With LDA (VWN), we obtain for orthorhombic Rh2IrTa3Zr6 [Cmmm, orthorhombic] (remark: doubtful: it includes the strain energy of another functional's geometry) an energy of mixing from Zr2TaRh and Zr2TaIr in the P4/mmm structure of -4.158 meV/atom.